Calculated properties

When the gas-phase ion-pair formation e⁻ + BMe2(Me-amd) → BMe2⁺ + Me-amd⁻ + e⁻ (Me-amd: N,N'-dimethylacetamidinato) is calculated with CCSD(T)//ωB97X-D3(BJ) (remark: not checked against measurements), the 0 K thermochemical limit for the reaction is 9.48 eV.

When the gas-phase dissociative electron attachment e⁻ + Mg(OH)(acac) → Mg(acac)⁻ + OH (acac: acetylacetonato) is calculated with r2SCAN-D4//ωB97X-D3(BJ) (remark: not checked against measurements), the 0 K thermochemical limit for the reaction is 4.27 eV.

We ran ωB97M-V//ωB97X-D3(BJ) on gas-phase dissociative attachment (e + Co(CF3)(CO)3 → CF3⁻ + Co(CO)3) (remark: not checked against measurements; the double hybrid and the other functionals disagree; a ground state's spin is unsure) and found that its 0 K thermochemical limit for the reaction is 0.24 eV.

We ran CCSD(T)//ωB97X-D3(BJ) on the gas-phase ion-pair formation e⁻ + SbH2(NHtBu) → SbH2⁻ + NHtBu⁺ (rearranged) + e⁻ (remark: not checked against measurements) and found that its 0 K thermochemical limit for the reaction is 6.07 eV.

We ran PBE0-D3(BJ)//ωB97X-D3(BJ) on the gas-phase dissociative electron attachment e⁻ + Hf(NMe2)3(O2CH) → Hf(NMe2)3⁻ + O2CH (remark: not checked against measurements) and found that its 0 K thermochemical limit for the reaction is 5.58 eV.

When the gas-phase ion-pair formation e⁻ + FeCpEt(CO)2 → FeCpEt(CO)⁻ (rearranged) + CO⁺ + e⁻ is calculated with ωB97M-V//ωB97X-D3(BJ) (remark: not checked against measurements; the double hybrid and the other functionals disagree), the 0 K thermochemical limit for the reaction is 14.38 eV.

When the gas-phase ion-pair formation e⁻ + RhCp(vtms) → Rh(vtms)⁺ (rearranged) + Cp⁻ + e⁻ (vtms: vinyltrimethylsilane) is calculated with B2GP-PLYP-D3(BJ)//ωB97X-D3(BJ) (remark: not checked against measurements), the 0 K thermochemical limit for the reaction is 8.09 eV.

When the gas-phase dissociative electron attachment e⁻ + AlMe2(NC4H8) → AlMe2⁻ + NC4H8 (ligand: pyrrolidino) is calculated with r2SCAN-D4//ωB97X-D3(BJ) (remark: not checked against measurements), the 0 K thermochemical limit for the reaction is 3.00 eV.

We ran ωB97M-V//ωB97X-D3(BJ) on the gas-phase dissociative ionization e⁻ + Ge(NH2)(dmamp) → Ge(NH2)⁺ + dmamp + 2 e⁻ (dmamp: 1-dimethylamino-2-methyl-2-propoxo) (remark: not checked against measurements) and found that its 0 K thermochemical limit for the reaction is 10.89 eV.

When the gas-phase ion-pair formation e⁻ + MnEt(CO)4 → Mn(CO)4⁻ + C2H5⁺ + e⁻ is calculated with PBE0-D3(BJ)//ωB97X-D3(BJ) (remark: not checked against measurements), the 0 K thermochemical limit for the reaction is 8.40 eV.

When the gas-phase dissociative electron attachment e⁻ + SiCl3(hfac) → SiCl2(hfac) + Cl⁻ (hfac: hexafluoroacetylacetonato) is calculated with r2SCAN-D4//ωB97X-D3(BJ) (remark: not checked against measurements), the 0 K thermochemical limit for the reaction is -1.27 eV.

We ran r2SCAN-D4//ωB97X-D3(BJ) on the gas-phase dissociative electron attachment e⁻ + Rh(iPr-amd)(C2H4) → Rh(iPr-amd)⁻ + C2H4 (iPr-amd: N,N'-diisopropylacetamidinato) (remark: not checked against measurements; a ground state's spin is unsure) and found that its 0 K thermochemical limit for the reaction is 1.65 eV.

When the gas-phase ion-pair formation e⁻ + Ti(NH2)3(NMe2) → Ti(NH2)3⁻ + NMe2⁺ (rearranged) + e⁻ is calculated with r2SCAN-D4//ωB97X-D3(BJ) (remark: not checked against measurements; a ground state's spin is unsure), the 0 K thermochemical limit for the reaction is 9.32 eV.

We ran B2GP-PLYP-D3(BJ)//ωB97X-D3(BJ) on the gas-phase dissociative ionization e⁻ + PdF(hfac) → Pd(hfac) + F⁺ + 2 e⁻ (hfac: hexafluoroacetylacetonato) (remark: not checked against measurements) and found that its 0 K thermochemical limit for the reaction is 20.45 eV.

When the gas-phase dissociative electron attachment e⁻ + AlMe2(Me-amd) → AlMe(Me-amd) + CH3⁻ (Me-amd: N,N'-dimethylacetamidinato) is calculated with CCSD(T)//ωB97X-D3(BJ) (remark: not checked against measurements), the 0 K thermochemical limit for the reaction is 3.59 eV.

When the gas-phase dissociative electron attachment e⁻ + CoCp(C2Me2) → Co(C2Me2) + Cp⁻ (C2Me2: 2-butyne) is calculated with r2SCAN-D4//ωB97X-D3(BJ) (remark: not checked against measurements; a ground state's spin is unsure), the 0 K thermochemical limit for the reaction is 2.44 eV.

We ran CCSD(T)//ωB97X-D3(BJ) on the gas-phase dissociative electron attachment e⁻ + HNsBu2 → CH3CH2CHNHCH(CH3)CH2CH3⁻ + CH3 (parent molecule: di-sec-butylamine) (remark: not checked against measurements) and found that its 0 K thermochemical limit for the reaction is 3.62 eV.

We ran B2GP-PLYP-D3(BJ)//ωB97X-D3(BJ) on the gas-phase dissociative electron attachment e⁻ + Si(OMe)3(Me-amd) → Si(OMe)3⁻ + Me-amd (Me-amd: N,N'-dimethylacetamidinato) (remark: not checked against measurements) and found that its 0 K thermochemical limit for the reaction is 3.20 eV.

When the gas-phase dissociative ionization e⁻ + Mo(NCMe)2 → Mo(NCMe)⁺ (rearranged) + MeCN + 2 e⁻ (NCMe: acetonitrile) is calculated with CCSD(T)//ωB97X-D3(BJ) (remark: not checked against measurements; a large triples correction), the 0 K thermochemical limit for the reaction is 7.43 eV.

When the gas-phase ion-pair formation e⁻ + SbMe2(OSiMe3) → SbMe2⁺ + OSiMe3⁻ + e⁻ is calculated with ωB97M-V//ωB97X-D3(BJ) (remark: not checked against measurements), the 0 K thermochemical limit for the reaction is 8.27 eV.

When the gas-phase ion-pair formation e⁻ + GaMe2(NMe2) → GaMe2⁻ + NMe2⁺ (rearranged) + e⁻ is calculated with CCSD(T)//ωB97X-D3(BJ) (remark: not checked against measurements), the 0 K thermochemical limit for the reaction is 8.26 eV.

We ran B2GP-PLYP-D3(BJ)//ωB97X-D3(BJ) on the gas-phase dissociative ionization e⁻ + Ir(NMe2)3 → Ir(NMe2)2 + NMe2⁺ (rearranged) + 2 e⁻ (remark: not checked against measurements) and found that its 0 K thermochemical limit for the reaction is 8.88 eV.

When the gas-phase dissociative ionization e⁻ + La(vinyl)3 → La(vinyl)2 + C2H3⁺ + 2 e⁻ is calculated with ωB97M-V//ωB97X-D3(BJ) (remark: not checked against measurements), the 0 K thermochemical limit for the reaction is 11.91 eV.

When the gas-phase dissociative ionization e⁻ + GeH(OMe)3 → Ge(OMe)3⁺ + H + 2 e⁻ is calculated with CCSD(T)//ωB97X-D3(BJ) (remark: not checked against measurements), the 0 K thermochemical limit for the reaction is 10.54 eV.